Simulation summary

crystal, functional, remark, result
La2Zr2O7 (110) with a MnPt (110) overlayer, r2SCAN+rVV10, this method failed a lab check: work of separation, interface separation energy 1.26 J m⁻²
BaSrTi2O6 (110) [perovskite (100)] with a Cr3C2 (001) overlayer, r2SCAN+rVV10, this method failed a lab check: work of separation, interface separation energy 3.22 J m⁻²
BeO (10-10) with a CaI2 (0001) overlayer, r2SCAN+rVV10, -, interface separation energy 0.231 J m⁻²; shortest film–substrate distance 3.49 Å; interface dipole Δ -0.248 eV
PbSe (100) with a Ta (100) overlayer, r2SCAN+rVV10, this method failed a lab check: work of separation, interface separation energy 2.50 J m⁻²
Bi (0001) on top of matlockite-type LaOBr (001), r2SCAN+rVV10, this method failed a lab check: a work of adhesion's change between two substrates, work of interfacial separation per unit area 0.260 J m⁻²; adhesion energy Wad (capped at twice the metal's surface energy) 0.256 J m⁻²; contact angle 100 deg
P21/m TaSe3(001) on P63/mmc MoS2(0001), r2SCAN+rVV10, this method failed a lab check: work of separation, interface separation energy 0.269 J m⁻²
MgF2 (100) with a WSi2 (001) overlayer, r2SCAN+rVV10, this method failed a lab check: work of separation, interface separation energy 0.492 J m⁻²
P42/ncm AuBr(001) on F-43m GaSb(110), r2SCAN+rVV10, -, interface separation energy 0.206 J m⁻²; shortest film–substrate distance 3.65 Å; interface dipole Δ -0.149 eV
"CsS (010) with a RbYS2 (10-14) overlayer, fit 3", r2SCAN+rVV10, -, interface separation energy 0.342 J m⁻²; shortest film–substrate distance 2.88 Å; interface dipole Δ 0.388 eV
Zr3GeO8 (001) with an ErSb (100) overlayer, r2SCAN+rVV10, this method failed a lab check: work of separation, interface separation energy 1.28 J m⁻²
LaTaO4 (001) with a Sb (0001) overlayer, r2SCAN+rVV10, this method failed a lab check: work of separation, interface separation energy 0.356 J m⁻²
WC (10-10) with a NdTe (100) overlayer, r2SCAN+rVV10, -, interface separation energy 2.44 J m⁻²; shortest film–substrate distance 2.57 Å; Φ(NdTe) − Φ(WC) -2.51 eV
WTe2 (001) with an In (110) overlayer, r2SCAN+rVV10, -, interface separation energy 0.439 J m⁻²; shortest film–substrate distance 3.12 Å; Φ(In) − Φ(WTe2) -0.537 eV
BaPdS2 (110) with a hexagonal C (0001) overlayer, r2SCAN+rVV10, this method failed a lab check: work of separation, interface separation energy 0.346 J m⁻²
MgAl2O4 (110) with an AlInAs2 (112) [zincblende (110)] overlayer, r2SCAN+rVV10, -, interface separation energy 1.39 J m⁻²; shortest film–substrate distance 1.80 Å; interface dipole Δ 1.11 eV
Im-3m Fe(110) on Pm-3m ZrRu(110), r2SCAN+rVV10, -, interface separation energy 4.39 J m⁻²; shortest film–substrate distance 2.58 Å; Φ(Fe) − Φ(ZrRu) 0.783 eV
BeSe (110) with a rhombohedral InSe (0001) overlayer, r2SCAN+rVV10, -, interface separation energy 0.220 J m⁻²; shortest film–substrate distance 3.65 Å; interface dipole Δ 0.0106 eV
Ti (10-11) with an YSi (111) overlayer, r2SCAN+rVV10, -, interface separation energy 3.21 J m⁻²; shortest film–substrate distance 2.67 Å; Φ(YSi) − Φ(Ti) -0.402 eV
Fm-3m NiO(100) on P21/c SrBiO3(010), r2SCAN+rVV10, -, interface separation energy 1.23 J m⁻²; shortest film–substrate distance 1.95 Å; interface dipole Δ -0.147 eV
Ca2ZnN2 (001) with a MgSe (100) overlayer, r2SCAN+rVV10, -, interface separation energy 0.693 J m⁻²; shortest film–substrate distance 2.00 Å; interface dipole Δ 1.33 eV
I41/amd HfSiO4(100) on F-43m InAs(110), r2SCAN+rVV10, -, interface separation energy 0.899 J m⁻²; shortest film–substrate distance 2.26 Å; interface dipole Δ 0.0853 eV
P63/mmc AlTi4N3(0001) on Fm-3m GeTe(100), r2SCAN+rVV10, this method failed a lab check: work of separation, interface separation energy 3.29 J m⁻²
BaSnO3 (100) with a cubic CsPbBr3 (100) overlayer, r2SCAN+rVV10, -, interface separation energy 1.26 J m⁻²; shortest film–substrate distance 2.67 Å; interface dipole Δ 0.991 eV
ZnTe (110) with a TiPtSn (110) overlayer, r2SCAN+rVV10, -, interface separation energy 1.80 J m⁻²; shortest film–substrate distance 2.61 Å; interface dipole Δ 0.403 eV